First-principles data

bare (-111) surface of monoclinic ZrO2, Cl atom (bonded to Cl, and to Zr of the surface) of intact adsorbed Cl2, adsorbate coverage of 0.75 per nm² / r2SCAN ΔSCF on r2SCAN+rVV10 geometries (remark: its lab check passed, but had no case like this; at best metastable, as a reacted form is lower; less sure, as electrons probably drifted into a level that the hole pulls down) / Cl 2p3/2 core-level binding energy (CLBE, from the surface's pre-adsorption vacuum level, aligned to one measured peak) 206.09 eV
am-HfO2 with a surface OH concentration of 6.7 per nm², Cl atom (bonded to Sn; accepting an H bond from O; one of 3 alike) of intact adsorbed SnCl4, adsorbate coverage of 0.84 per nm² / HSE06 ΔSCF on r2SCAN+rVV10 geometries (remark: its lab check passed, but had no case like this; one small patch, and a learned potential made the glass) / Cl 2p3/2 core-level binding energy (CLBE, from the surface's pre-adsorption vacuum level, aligned to one measured peak) 203.18 eV
clean (100) facet of the cubic polymorph of TaN (distorted structure), Cl atom (bonded to Zr, and to Ta of the surface; one of 4 alike) of intact adsorbed ZrCl4, adsorbate coverage of 0.65 per nm² / r2SCAN ΔSCF on r2SCAN+rVV10 geometries (remark: its lab check passed, but had no case like this; the thin slab distorts; the surface is metastable, as it has a lower form; the slab is probably too thin, so it may be 0.4 eV off) / Cl 2p3/2 core-level binding energy relative to E_F (calibrated against one experimental peak) 199.67 eV
clean Ir(111), Cl atom (in Cl3W; bonded to W) of the adsorbed product of the step WCl4* → WCl3* + Cl* (earlier: WCl5 dissociates at its bond to Cl), adsorbate coverage of 0.98 per nm² / r2SCAN ΔSCF on r2SCAN+rVV10 geometries (remark: its lab check passed, but had no case like this; the product may have lower forms; a charge-transfer final state, so the main line may lie higher) / Cl 2p3/2 core-level binding energy relative to E_F (calibrated against one experimental peak) 197.72 eV
α-cristobalite SiO2(101) with 4.9 OCH3 per nm², Cl atom (bonded to C of the surface) of reacted BCl3 (split into BCl2 (on O) and CH3Cl (with CH3 from the slab, with no bond to the surface)), coverage 0.61 per nm² / r2SCAN ΔSCF on r2SCAN+rVV10 geometries (remark: its lab check passed, but had no case like this; other products may be lower) / Cl 2p3/2 core-level binding energy (CLBE, from the surface's pre-adsorption vacuum level, aligned to one measured peak) 204.69 eV
clean Si(100)-p(2×2) with buckled dimers, Cl atom (in Cl2Si; bonded to Si; one of 2 alike) of the adsorbed product of the step SiCl3* → SiCl2* + Cl* (earlier: Si2Cl6 dissociates at its bond to SiCl3; SiCl3 = trichlorosilyl), adsorbate coverage of 0.85 per nm² / PBEsol ΔSCF on r2SCAN+rVV10 geometries (remark: its lab check passed, but had no case like this; the product may have lower forms) / Cl 2p3/2 core-level binding energy (CLBE, from the surface's pre-adsorption vacuum level, aligned to one measured peak) 204.14 eV
clean Rh(111), Cl atom (in Cl2Ti; bonded to Ti, and to Rh of the surface; one of 2 alike) of the adsorbed product of the step TiCl3* → TiCl2* + Cl* (earlier: TiCl4 dissociates at its bond to Cl), adsorbate coverage of 1.01 per nm² / PBEsol ΔSCF on r2SCAN+rVV10 geometries (remark: its lab check passed, but had no case like this; the product may have lower forms) / Cl 2p3/2 core-level binding energy relative to E_F (calibrated against one experimental peak) 198.45 eV
bare W(110), Cl atom (bonded to Ta, and to 2 W of the surface; one of 2 alike) of intact adsorbed TaCl5, coverage 0.88 per nm² / r2SCAN ΔSCF on r2SCAN+rVV10 geometries (remark: its lab check passed, but had no case like this; partly dissociated, with a bond stretched by over 18%; at best metastable, as a reacted form is lower) / Cl 2p3/2 core-level binding energy relative to E_F (calibrated against one experimental peak) 199.12 eV